Relaxed structures from a DFT study of interstitial C at the threading edge (a-type) dislocation in AlN (P63mc)

They can include metastable forms and reference structures, such as a clean host or a free molecule. Learned potentials proposed many of the starting structures, and made any amorphous part.

The defect in the dipole's cell (Al340CN340, charge +2), relaxed in r2SCAN:
681
Lattice="26.4386 0 -0.0002 1.6211 26.9622 -0.0001 0 0 9.9566" pbc="T T T"
Al 20.887 18.967 0
Al 18.029 19.321 0.02
Al 15.062 19.512 0.004
Al 16.896 22.117 0.006
Al 22.169 24.426 0.003
Al 18.758 24.659 0.007
Al 15.46 24.832 0
Al 20.013 21.999 0.058
N 8.979 9.049 1.816
N 20.848 19.092 1.836
N 23.591 19.281 1.812
N 22.186 0.128 1.902
N 18.923 0.156 1.912
N 25.489 0.241 1.899
N 15.604 0.343 1.908
N 2.382 0.43 1.897
N 12.282 0.548 1.905
N 5.702 0.599 1.899
N 8.991 0.658 1.902
N 20.572 2.803 1.897
N 23.804 2.821 1.896
N 0.64 2.933 1.895
N 17.331 2.878 1.901
N 3.96 3.108 1.896
N 14.031 3.054 1.901
N 7.323 3.306 1.901
N 10.675 3.28 1.902
N 19.012 5.504 1.892
N 22.188 5.473 1.89
N 25.374 5.522 1.89
N 15.81 5.616 1.898
N 2.163 5.652 1.894
N 12.529 5.83 1.904
N 5.463 5.87 1.903
N 8.984 6.236 1.93
N 20.66 8.183 1.881
N 23.72 8.188 1.88
N 17.617 8.27 1.882
N 26.77 8.287 1.879
N 14.626 8.444 1.879
N 3.329 8.473 1.875
N 11.749 8.721 1.855
N 6.202 8.756 1.851
N 22.189 10.891 1.872
N 19.212 10.951 1.875
N 25.169 10.958 1.871
N 1.673 11.14 1.873
N 16.269 11.12 1.877
N 4.581 11.375 1.866
N 13.367 11.355 1.87
N 7.481 11.613 1.852
N 10.477 11.604 1.854
N 20.72 13.626 1.867
N 23.661 13.627 1.863
N 17.8 13.797 1.876
N 26.572 13.815 1.869
N 3.051 14.027 1.871
N 14.894 14.022 1.878
N 5.981 14.23 1.867
N 11.97 14.225 1.87
N 8.978 14.298 1.865
N 22.201 16.299 1.853
N 19.312 16.455 1.872
N 25.048 16.492 1.86
N 1.527 16.685 1.874
N 16.417 16.697 1.885
N 4.47 16.874 1.875
N 13.477 16.879 1.88
N 7.468 16.973 1.874
N 10.485 16.975 1.875
N 26.402 19.329 1.875
N 18.017 19.359 1.9
N 2.894 19.51 1.879
N 15.059 19.531 1.891
N 5.918 19.627 1.88
N 12.036 19.637 1.885
N 8.978 19.67 1.882
N 20.064 21.899 1.913
N 16.891 22.108 1.906
N 27.459 22.055 1.896
N 4.219 22.22 1.89
N 7.394 22.31 1.89
N 10.559 22.323 1.893
N 13.722 22.253 1.899
N 22.175 24.34 1.94
N 25.509 24.47 1.917
N 18.78 24.601 1.919
N 2.439 24.726 1.897
N 15.469 24.806 1.908
N 5.728 24.887 1.896
N 12.211 24.939 1.901
N 8.977 24.967 1.897
C 23.292 20.693 2.07
N 24.23 21.614 2.133
Al 22.21 18.035 2.444
Al 18.939 1.987 2.479
Al 22.189 1.957 2.476
Al 25.464 2.057 2.473
Al 2.338 2.226 2.475
Al 15.644 2.151 2.481
Al 5.673 2.404 2.476
Al 12.317 2.357 2.48
Al 8.994 2.474 2.477
Al 20.592 4.611 2.476
Al 23.79 4.628 2.475
Al 0.578 4.733 2.475
Al 17.386 4.686 2.478
Al 3.855 4.898 2.478
Al 14.129 4.851 2.481
Al 7.225 5.101 2.495
Al 10.784 5.071 2.502
Al 19.107 7.304 2.479
Al 22.19 7.272 2.477
Al 25.278 7.321 2.477
Al 1.905 7.444 2.479
Al 16.053 7.414 2.481
Al 4.899 7.633 2.48
Al 13.059 7.6 2.483
Al 7.714 7.934 2.49
Al 10.225 7.907 2.486
Al 20.682 9.972 2.476
Al 23.698 9.977 2.475
Al 17.686 10.065 2.478
Al 26.698 10.08 2.474
Al 14.736 10.243 2.476
Al 3.211 10.268 2.473
Al 6.112 10.526 2.47
Al 11.837 10.499 2.471
Al 8.977 10.746 2.468
Al 19.21 12.731 2.476
Al 22.189 12.664 2.473
Al 25.169 12.736 2.472
Al 1.662 12.93 2.47
Al 16.276 12.913 2.477
Al 13.367 13.142 2.475
Al 4.58 13.156 2.471
Al 7.497 13.36 2.473
Al 10.457 13.353 2.474
Al 20.705 15.386 2.475
Al 23.675 15.381 2.472
Al 17.788 15.578 2.481
Al 26.58 15.594 2.466
Al 3.061 15.809 2.473
Al 14.886 15.811 2.48
Al 5.998 15.999 2.475
Al 11.954 15.997 2.478
Al 8.977 16.064 2.476
Al 19.345 18.218 2.486
Al 25.057 18.249 2.455
Al 1.496 18.461 2.477
Al 16.47 18.484 2.492
Al 4.445 18.653 2.476
Al 13.511 18.661 2.483
Al 7.461 18.751 2.476
Al 10.497 18.753 2.478
Al 26.03 21.04 2.507
Al 18.362 21.116 2.517
Al 2.695 21.282 2.465
Al 15.246 21.309 2.488
Al 5.839 21.408 2.473
Al 12.114 21.42 2.48
Al 8.98 21.453 2.476
Al 23.894 23.552 2.504
Al 20.379 23.684 2.514
Al 27.284 23.837 2.47
Al 17.052 23.897 2.492
Al 4.133 24.005 2.473
Al 13.799 24.044 2.483
Al 7.373 24.1 2.475
Al 10.584 24.114 2.478
Al 22.176 26.236 2.478
Al 25.482 26.327 2.46
Al 18.836 26.411 2.49
Al 2.386 26.522 2.473
Al 15.516 26.608 2.483
Al 5.7 26.683 2.474
Al 12.233 26.742 2.479
Al 8.978 26.768 2.476
Al 21.363 20.74 2.578
N 7.684 7.838 4.34
N 10.258 7.819 4.34
N 6.115 10.498 4.349
N 8.976 10.717 4.325
N 7.503 13.341 4.348
N 10.448 13.334 4.35
N 20.686 15.35 4.348
N 23.686 15.354 4.346
N 22.183 17.936 4.294
N 25 18.221 4.329
N 18.937 2 4.39
N 22.189 1.973 4.388
N 25.469 2.09 4.381
N 15.646 2.167 4.393
N 2.338 2.255 4.384
N 5.674 2.429 4.39
N 12.315 2.378 4.395
N 8.994 2.495 4.393
N 20.593 4.62 4.381
N 23.789 4.641 4.379
N 17.391 4.695 4.383
N 0.574 4.753 4.378
N 3.848 4.919 4.383
N 14.135 4.866 4.388
N 7.234 5.129 4.392
N 10.766 5.104 4.393
N 19.113 7.3 4.371
N 22.191 7.272 4.37
N 25.273 7.321 4.368
N 1.889 7.438 4.365
N 16.067 7.402 4.37
N 4.865 7.608 4.359
N 13.091 7.573 4.362
N 17.681 10.049 4.365
N 20.68 9.964 4.364
N 23.701 9.97 4.363
N 26.703 10.067 4.362
N 14.732 10.222 4.365
N 3.215 10.251 4.361
N 11.833 10.471 4.353
N 19.196 12.71 4.36
N 22.188 12.652 4.357
N 25.182 12.72 4.356
N 1.676 12.913 4.36
N 16.262 12.893 4.366
N 4.591 13.139 4.357
N 13.354 13.121 4.362
N 17.777 15.559 4.367
N 26.592 15.576 4.353
N 3.065 15.799 4.362
N 14.878 15.795 4.37
N 6.002 15.988 4.36
N 11.947 15.984 4.363
N 8.976 16.054 4.359
N 19.354 18.194 4.361
N 1.45 18.464 4.368
N 16.485 18.473 4.382
N 4.428 18.649 4.37
N 7.456 18.748 4.369
N 10.498 18.75 4.371
N 13.519 18.654 4.376
N 18.448 21.121 4.433
N 2.662 21.289 4.379
N 15.28 21.313 4.4
N 5.828 21.415 4.379
N 12.127 21.425 4.386
N 8.98 21.46 4.38
N 23.92 23.615 4.442
N 20.412 23.665 4.431
N 17.074 23.904 4.408
N 27.279 23.862 4.388
N 4.125 24.022 4.386
N 7.371 24.115 4.385
N 10.588 24.127 4.387
N 13.81 24.057 4.395
N 22.174 26.25 4.395
N 18.845 26.417 4.405
N 25.495 26.382 4.372
N 2.385 26.553 4.385
N 15.521 26.625 4.398
N 5.699 26.707 4.387
N 8.979 26.788 4.389
N 12.235 26.76 4.392
N 21.513 20.687 4.454
N 25.91 21.095 4.451
Al 12.537 5.839 4.94
Al 5.451 5.881 4.936
Al 8.978 6.295 4.86
Al 8.978 8.989 4.938
Al 18.911 0.203 4.968
Al 22.194 0.179 4.965
Al 25.515 0.311 4.961
Al 15.594 0.375 4.972
Al 2.396 0.472 4.964
Al 5.707 0.627 4.963
Al 12.276 0.575 4.968
Al 8.99 0.681 4.964
Al 20.57 2.832 4.964
Al 17.324 2.908 4.964
Al 23.81 2.855 4.961
Al 0.65 2.974 4.96
Al 3.965 3.141 4.959
Al 14.026 3.082 4.963
Al 7.324 3.334 4.954
Al 10.672 3.31 4.955
Al 19.014 5.516 4.961
Al 22.188 5.487 4.961
Al 25.374 5.539 4.958
Al 15.816 5.628 4.957
Al 2.157 5.669 4.953
Al 20.659 8.178 4.963
Al 23.721 8.184 4.961
Al 17.617 8.26 4.964
Al 26.77 8.279 4.96
Al 14.63 8.427 4.964
Al 3.325 8.457 4.96
Al 6.208 8.719 4.952
Al 11.745 8.685 4.954
Al 19.2 10.927 4.965
Al 22.189 10.87 4.964
Al 25.179 10.935 4.962
Al 1.688 11.115 4.961
Al 16.255 11.096 4.965
Al 4.597 11.349 4.959
Al 13.352 11.328 4.962
Al 7.494 11.582 4.957
Al 10.463 11.572 4.958
Al 20.703 13.582 4.966
Al 23.67 13.584 4.963
Al 17.778 13.764 4.967
Al 26.595 13.776 4.961
Al 3.073 14.001 4.962
Al 14.872 13.993 4.966
Al 5.999 14.207 4.961
Al 11.953 14.201 4.964
Al 8.978 14.279 4.961
Al 22.18 16.204 4.952
Al 19.292 16.411 4.973
Al 25.075 16.409 4.962
Al 1.544 16.659 4.967
Al 16.398 16.666 4.974
Al 4.485 16.854 4.967
Al 13.463 16.858 4.971
Al 7.474 16.96 4.965
Al 10.48 16.96 4.967
Al 20.857 19.018 4.995
Al 18.027 19.324 4.99
Al 26.352 19.296 4.988
Al 2.884 19.496 4.975
Al 15.061 19.514 4.982
Al 5.917 19.62 4.97
Al 12.036 19.629 4.974
Al 8.978 19.666 4.969
Al 20.175 21.864 5.046
Al 16.91 22.114 4.998
Al 27.502 22.094 4.988
Al 4.227 22.232 4.971
Al 7.398 22.32 4.969
Al 10.561 22.331 4.971
Al 13.725 22.261 4.979
Al 22.14 24.44 4.975
Al 18.775 24.621 4.989
Al 25.603 24.624 4.959
Al 2.466 24.775 4.97
Al 15.463 24.829 4.979
Al 5.738 24.914 4.968
Al 8.98 24.986 4.968
Al 12.209 24.958 4.971
Al 23.485 18.895 5.051
Al 24.408 21.995 5.194
N 11.749 8.72 6.833
N 6.202 8.757 6.829
N 8.979 9.049 6.795
N 22.189 10.884 6.85
N 25.171 10.953 6.849
N 4.582 11.376 6.844
N 13.367 11.354 6.849
N 7.481 11.614 6.831
N 10.476 11.604 6.832
N 20.712 13.602 6.843
N 23.663 13.608 6.84
N 26.574 13.812 6.849
N 3.051 14.029 6.849
N 5.981 14.231 6.845
N 11.97 14.226 6.848
N 8.977 14.298 6.844
N 22.185 16.225 6.814
N 25.05 16.474 6.842
N 23.456 19.128 6.835
N 26.353 19.32 6.849
N 22.193 0.144 6.886
N 18.917 0.174 6.886
N 15.609 0.336 6.886
N 25.509 0.277 6.876
N 2.388 0.436 6.875
N 12.285 0.544 6.883
N 5.703 0.599 6.877
N 8.992 0.657 6.881
N 20.57 2.808 6.876
N 23.807 2.828 6.874
N 0.647 2.944 6.873
N 17.328 2.882 6.879
N 3.963 3.111 6.875
N 14.031 3.052 6.88
N 7.324 3.306 6.879
N 10.676 3.278 6.881
N 19.011 5.504 6.871
N 22.187 5.474 6.868
N 25.375 5.524 6.868
N 15.808 5.617 6.876
N 2.166 5.656 6.872
N 12.529 5.829 6.883
N 5.464 5.871 6.881
N 8.984 6.236 6.908
N 20.659 8.181 6.859
N 23.721 8.187 6.858
N 17.616 8.268 6.86
N 26.772 8.286 6.857
N 14.625 8.443 6.857
N 3.33 8.475 6.853
N 19.208 10.943 6.852
N 1.674 11.139 6.851
N 16.267 11.118 6.855
N 17.797 13.79 6.855
N 14.892 14.022 6.856
N 19.306 16.435 6.855
N 1.523 16.687 6.852
N 16.415 16.696 6.865
N 4.468 16.875 6.853
N 13.476 16.88 6.859
N 7.467 16.974 6.852
N 10.484 16.975 6.854
N 20.843 19.017 6.869
N 18.025 19.347 6.874
N 2.875 19.512 6.861
N 15.063 19.529 6.87
N 5.911 19.626 6.86
N 12.037 19.637 6.864
N 8.976 19.67 6.861
N 16.945 22.092 6.902
N 27.487 22.077 6.875
N 4.22 22.219 6.871
N 13.736 22.25 6.88
N 7.395 22.309 6.869
N 10.563 22.322 6.872
N 22.167 24.426 6.887
N 18.808 24.572 6.904
N 25.585 24.597 6.862
N 2.45 24.74 6.877
N 15.48 24.797 6.889
N 5.73 24.888 6.875
N 12.215 24.937 6.88
N 8.978 24.966 6.876
N 20.284 21.817 6.965
N 24.281 21.943 7.042
Al 21.801 20.554 7.341
Al 6.112 10.527 7.448
Al 11.836 10.499 7.449
Al 8.976 10.746 7.446
Al 1.663 12.93 7.45
Al 4.579 13.157 7.449
Al 23.676 15.358 7.446
Al 24.977 18.253 7.447
Al 26.021 21.063 7.43
Al 23.929 23.804 7.403
Al 18.933 1.996 7.458
Al 22.189 1.97 7.455
Al 15.645 2.147 7.458
Al 25.474 2.077 7.456
Al 2.341 2.231 7.454
Al 5.674 2.405 7.454
Al 12.318 2.354 7.457
Al 8.995 2.473 7.456
Al 20.591 4.614 7.455
Al 23.791 4.633 7.454
Al 0.582 4.739 7.455
Al 17.384 4.688 7.456
Al 14.129 4.849 7.459
Al 3.857 4.9 7.456
Al 7.226 5.102 7.474
Al 10.785 5.07 7.48
Al 19.106 7.303 7.457
Al 22.19 7.272 7.455
Al 25.279 7.322 7.455
Al 1.906 7.446 7.457
Al 16.051 7.413 7.46
Al 4.899 7.634 7.459
Al 13.058 7.599 7.461
Al 7.714 7.935 7.468
Al 10.225 7.907 7.465
Al 20.681 9.969 7.454
Al 23.699 9.974 7.453
Al 17.683 10.061 7.456
Al 26.7 10.078 7.453
Al 14.735 10.242 7.455
Al 3.212 10.269 7.452
Al 19.204 12.719 7.455
Al 22.188 12.654 7.451
Al 25.172 12.728 7.451
Al 16.273 12.91 7.455
Al 13.366 13.142 7.453
Al 7.496 13.36 7.452
Al 10.456 13.353 7.453
Al 20.692 15.352 7.453
Al 17.781 15.57 7.458
Al 26.578 15.594 7.451
Al 3.057 15.812 7.452
Al 14.884 15.812 7.458
Al 5.996 16 7.453
Al 11.953 15.997 7.456
Al 8.976 16.065 7.454
Al 22.182 17.925 7.453
Al 19.336 18.199 7.465
Al 1.463 18.465 7.459
Al 16.475 18.487 7.466
Al 4.434 18.655 7.455
Al 13.514 18.662 7.461
Al 7.458 18.751 7.454
Al 10.497 18.753 7.456
Al 18.476 21.093 7.452
Al 2.695 21.286 7.462
Al 15.274 21.305 7.46
Al 5.839 21.408 7.454
Al 12.122 21.42 7.457
Al 8.982 21.453 7.454
Al 20.436 23.648 7.467
Al 17.074 23.886 7.467
Al 27.294 23.862 7.459
Al 4.136 24.007 7.455
Al 13.806 24.041 7.461
Al 7.374 24.099 7.454
Al 10.587 24.113 7.457
Al 22.159 26.274 7.463
Al 18.846 26.399 7.457
Al 25.515 26.388 7.464
Al 2.393 26.533 7.455
Al 15.521 26.602 7.46
Al 5.702 26.684 7.453
Al 12.235 26.74 7.457
Al 8.979 26.768 7.454
Al 23.996 21.79 9.044
N 22.39 20.669 9.196
N 19.113 7.3 9.349
N 22.191 7.271 9.348
N 25.273 7.32 9.347
N 1.889 7.437 9.344
N 16.067 7.403 9.348
N 4.865 7.608 9.337
N 13.09 7.574 9.341
N 7.684 7.838 9.318
N 10.258 7.819 9.319
N 17.681 10.049 9.344
N 20.68 9.963 9.343
N 23.701 9.969 9.341
N 26.703 10.066 9.34
N 14.732 10.223 9.343
N 3.214 10.251 9.339
N 6.114 10.499 9.327
N 11.833 10.471 9.331
N 8.975 10.717 9.303
N 22.189 12.649 9.336
N 19.196 12.709 9.341
N 25.182 12.718 9.335
N 1.673 12.915 9.339
N 16.262 12.894 9.344
N 4.589 13.14 9.336
N 13.354 13.122 9.341
N 7.502 13.342 9.326
N 10.448 13.334 9.328
N 20.69 15.346 9.333
N 23.684 15.347 9.324
N 17.779 15.563 9.345
N 26.58 15.582 9.338
N 3.058 15.803 9.341
N 14.878 15.795 9.349
N 5.999 15.989 9.338
N 11.947 15.984 9.342
N 8.975 16.055 9.338
N 22.191 17.901 9.32
N 19.36 18.208 9.345
N 24.972 18.226 9.324
N 1.432 18.469 9.347
N 4.419 18.651 9.347
N 7.453 18.749 9.347
N 10.497 18.75 9.349
N 25.827 21.071 9.327
N 23.867 23.648 9.329
N 18.937 2.002 9.371
N 22.19 1.97 9.366
N 25.465 2.078 9.365
N 15.644 2.171 9.369
N 2.336 2.251 9.364
N 5.674 2.428 9.369
N 12.315 2.378 9.372
N 8.994 2.494 9.371
N 20.594 4.619 9.359
N 23.79 4.639 9.358
N 0.573 4.749 9.358
N 17.39 4.696 9.362
N 3.847 4.918 9.362
N 14.135 4.867 9.366
N 7.234 5.129 9.371
N 10.766 5.104 9.371
N 16.492 18.476 9.361
N 13.52 18.654 9.355
N 18.484 21.106 9.383
N 2.627 21.291 9.37
N 15.285 21.309 9.372
N 5.818 21.415 9.359
N 12.127 21.425 9.363
N 8.978 21.46 9.358
N 20.42 23.69 9.396
N 17.08 23.904 9.385
N 27.249 23.852 9.372
N 4.117 24.02 9.365
N 7.368 24.114 9.363
N 10.587 24.127 9.365
N 13.811 24.056 9.372
N 22.165 26.251 9.388
N 25.486 26.345 9.381
N 18.843 26.432 9.374
N 2.38 26.543 9.366
N 15.521 26.626 9.375
N 5.697 26.705 9.366
N 8.978 26.787 9.367
N 12.235 26.76 9.37
Al 8.978 6.295 9.838
Al 23.447 19.113 9.817
Al 22.192 0.172 9.944
Al 25.504 0.288 9.945
Al 15.59 0.383 9.949
Al 2.391 0.465 9.943
Al 5.706 0.626 9.942
Al 12.275 0.576 9.946
Al 8.989 0.68 9.942
Al 20.571 2.831 9.943
Al 17.324 2.909 9.944
Al 23.81 2.852 9.941
Al 0.647 2.967 9.94
Al 3.963 3.138 9.937
Al 14.025 3.085 9.941
Al 7.323 3.333 9.932
Al 10.672 3.31 9.934
Al 19.014 5.516 9.94
Al 22.189 5.486 9.939
Al 25.373 5.537 9.937
Al 15.815 5.629 9.936
Al 2.156 5.667 9.932
Al 12.537 5.84 9.918
Al 5.45 5.88 9.915
Al 20.659 8.177 9.942
Al 23.721 8.183 9.94
Al 17.617 8.26 9.943
Al 26.77 8.278 9.939
Al 14.63 8.427 9.942
Al 3.324 8.457 9.939
Al 6.207 8.719 9.93
Al 11.744 8.686 9.932
Al 8.977 8.989 9.916
Al 19.2 10.926 9.945
Al 22.189 10.869 9.942
Al 25.179 10.935 9.941
Al 1.687 11.116 9.939
Al 16.255 11.096 9.943
Al 4.596 11.35 9.937
Al 13.352 11.328 9.94
Al 7.493 11.582 9.935
Al 10.463 11.572 9.936
Al 20.703 13.579 9.946
Al 23.671 13.582 9.941
Al 17.779 13.766 9.946
Al 26.591 13.782 9.937
Al 3.07 14.003 9.939
Al 14.871 13.994 9.945
Al 5.997 14.207 9.94
Al 11.953 14.201 9.942
Al 8.977 14.279 9.939
Al 25.056 16.435 9.929
Al 1.535 16.665 9.942
Al 4.481 16.856 9.944
Al 13.462 16.857 9.95
Al 7.472 16.96 9.943
Al 10.479 16.961 9.945
Al 26.32 19.315 9.942
Al 5.912 19.62 9.947
Al 8.976 19.666 9.947
Al 27.404 22.07 9.945
Al 4.207 22.23 9.948
Al 7.393 22.319 9.947
Al 10.56 22.33 9.949
Al 2.445 24.758 9.946
Al 5.733 24.911 9.946
Al 8.978 24.985 9.946
Al 12.208 24.958 9.949
Al 18.912 0.206 9.952
Al 22.189 16.191 9.952
Al 19.297 16.407 9.951
Al 16.398 16.667 9.953
Al 2.869 19.497 9.95
Al 12.035 19.629 9.952
Al 13.724 22.26 9.954
Al 25.527 24.535 9.95
